DFT (r2SCAN) run on Al5GaN6 in P3m1, uniaxially strained by -3% along [0001] finished: average Poisson strain = 0.504 %